{"formula": "Al₃CuRu₂", "sg": "#65", "xc": "PBEsol+DMFT", "calculated band gap [eV]": 0.0}
{"formula": "AgPd₂W", "sg": "#123", "case": "+1.5% (001) biaxial strain, out-of-plane dimension fixed", "xc": "HSE06", "calculated band gap [eV]": 0.0}
{"formula": "magnesium boron nitride", "sg": "#123", "case": "under an applied pressure of 8 GPa", "xc": "HSE06", "calculated band gap [eV]": 1.3}
{"formula": "FeCu₂SiS₄", "sg": "#121", "xc": "HSE06", "remark": "not the ground state", "calculated band gap [eV]": 2.2}
{"formula": "CaClI", "sg": "#12", "xc": "HISS", "calculated band gap [eV]": 5.8}
{"formula": "AuSr₂O₄", "sg": "#139", "case": "cell parameters taken from Sr₂CuO₄", "xc": "HISS", "calculated band gap [eV]": 0.0}
{"formula": "Ac₂NSeI", "sg": "#12", "xc": "M08-SO", "calculated band gap [eV]": 3.6}
{"formula": "Ga₃SbTe₂", "sg": "#164", "xc": "HSE06", "calculated band gap [eV]": 0.0}
{"formula": "Zn₂ScSi", "sg": "#123", "xc": "HSE06", "calculated band gap [eV]": 0.0}
{"formula": "ThCr2Si2-type Co₂SrSi₂", "case": "(001) biaxial strain, ε = +0.5%", "xc": "r2SCAN+rVV10", "calculated band gap [eV]": 0.0}
{"formula": "wurtzite BeO", "sg": "P63mc", "case": "+1.5% biaxial strain in the (11-20) plane, other dimensions held", "xc": "PBEsol", "calculated band gap [eV]": 7.3, "experiment": "unstrained BeO (P63mc): band gap = 10.59 eV (ground-state structure, not zinc-blende; at Γ)"}
{"formula": "ZrMgNa₂Se₄", "sg": "#10", "case": "(010) biaxial strain, ε = +1%", "xc": "vdW-DF-cx", "calculated band gap [eV]": 0.7}
{"formula": "Mg₄BeS₄Te", "sg": "#160", "xc": "GW (G₀W₀@r2SCAN)", "calculated band gap [eV]": 2.7}
{"formula": "LuSi₂NbO₈", "sg": "#119", "xc": "r2SCAN", "calculated band gap [eV]": 3.2}
{"formula": "fluorine", "sg": "#176", "case": "under an applied pressure of 2 GPa", "xc": "rVV10", "calculated band gap [eV]": 2.7}
{"formula": "BeMg₃N₂O", "sg": "#123", "xc": "Hartree-Fock", "calculated band gap [eV]": 9.3}